Simulation summary

We ran r2SCAN+rVV10 on Ag₂Gd₂TeSe₃ (space group Cm) and found that its nearest-neighbour bond length d(Ag–Se) is 2.75 Å, its nearest-neighbour bond length d(Ag–Te) is 2.79 Å and its nearest-neighbour bond length d(Gd–Se) is 2.85 Å.
We ran r2SCAN+rVV10 on BaAuSn2As (space group Cmcm) and found that its nearest-neighbour bond length d(Sn–As) is 2.70 Å, its nearest-neighbour bond length d(Au–Sn) is 2.87 Å and its nearest-neighbour bond length d(Ba–As) is 3.24 Å.
When Rb2K3CuAs2 (space group P63/mmc) is calculated with r2SCAN+rVV10, the nearest-neighbour bond length d(Cu–As) is 2.30 Å, the nearest-neighbour bond length d(K–As) is 3.26 Å, the nearest-neighbour bond length d(K–Cu) is 3.38 Å and the nearest-neighbour bond length d(Rb–As) is 3.40 Å.
We ran r2SCAN on W₂Y₂O₉ (space group P2₁/c) and found that its nearest-neighbour bond length d(W–O) is 1.79 Å and its nearest-neighbour bond length d(Y–O) is 2.27 Å.
When Au₉Mn₂Mg (space group P4/mmm) is calculated with r2SCAN, the minimum Au–Au interatomic distance is 2.89 Å, the nearest-neighbour bond length d(Mn–Au) is 2.89 Å and the nearest-neighbour bond length d(Mg–Au) is 2.90 Å.
When C8H8HoNO9 (space group P-1) is calculated with r2SCAN+rVV10, the nearest-neighbour bond length d(H–O) is 0.97 Å, the nearest-neighbour bond length d(N–H) is 1.03 Å, the nearest-neighbour bond length d(H–C) is 1.08 Å, the nearest-neighbour bond length d(C–O) is 1.25 Å, the minimum C–C interatomic distance is 1.37 Å and the nearest-neighbour bond length d(Ho–O) is 2.27 Å.
We ran r2SCAN on UCr₂Rb₃S₆ (space group C2/m) and found that its nearest-neighbour bond length d(Cr–S) is 2.53 Å, its nearest-neighbour bond length d(U–S) is 2.73 Å and its nearest-neighbour bond length d(Rb–S) is 3.19 Å.
We ran r2SCAN+U on MoSrSbO₆ (space group P3̄1c) and found that its nearest-neighbour bond length d(Mo–O) is 1.98 Å, its nearest-neighbour bond length d(Sb–O) is 1.99 Å and its nearest-neighbour bond length d(Sr–O) is 2.58 Å.